{"compound": "trigonal YbReMnSb2", "space_group": "P3m1, trigonal", "system": "uniaxial ε_[0001] = +1.5%, ε⊥ = 0", "method": "SCAN", "remark": "doubtful; 4f moments left out", "density of states within about 0.2 eV of the Fermi level [states/eV per atom]": 0.589, "spin polarisation near the Fermi level [%]": 43.27, "largest spin moment on one atom [μB]": 3.278}
{"compound": "rhombohedral TaZrC2", "space_group": "R-3m, rhombohedral", "system": "cell parameters taken from TaNbC2", "method": "DFT-PBE", "density of states within about 0.2 eV of the Fermi level [states/eV per atom]": 0.269, "mean Fermi velocity [10⁵ m/s]": 7.504}
{"compound": "cubic V6PtPd", "space_group": "Pm-3, cubic", "system": "(001) plane strained biaxially by -0.75%", "method": "DFT-PBEsol", "density of states within about 0.2 eV of the Fermi level [states/eV per atom]": 1.383, "energy relative to the unstrained cell [meV/atom]": 2.197, "mean in-plane stress, positive in tension [GPa]": -3.482}
{"compound": "alpha-WSi2", "system": "(001) plane strained biaxially by -0.5%", "method": "DFT-PBEsol", "density of states within about 0.2 eV of the Fermi level [states/eV per atom]": 0.086, "energy relative to the unstrained cell [meV/atom]": 1.098, "mean in-plane stress, positive in tension [GPa]": -2.678}
{"compound": "trigonal CdCo2O3", "space_group": "P3m1, trigonal", "system": "at 16 gigapascals", "method": "DFT-PBE", "density of states within about 0.2 eV of the Fermi level [states/eV per atom]": 0.633, "spin polarisation near the Fermi level [%]": -45.06, "largest spin moment on one atom [μB]": 2.351}
{"compound": "tetragonal BaLaCo2O6", "space_group": "P4/mmm, tetragonal", "system": "NM calculation", "method": "DFT-PBE", "density of states within about 0.2 eV of the Fermi level [states/eV per atom]": 1.132}
{"compound": "hexagonal ReFeAs", "space_group": "P-62m, hexagonal", "system": "at 5 gigapascals", "method": "DFT-PBEsol", "density of states within about 0.2 eV of the Fermi level [states/eV per atom]": 0.716, "spin polarisation near the Fermi level [%]": 22.19, "largest spin moment on one atom [μB]": 0.312}
{"compound": "orthorhombic Ba2FeVO6", "space_group": "Pmm2, orthorhombic", "system": "(100) plane strained biaxially by -1.5%", "method": "DFT-PBE", "density of states within about 0.2 eV of the Fermi level [states/eV per atom]": 0.260, "spin polarisation near the Fermi level [%]": -36.62, "largest spin moment on one atom [μB]": 3.241}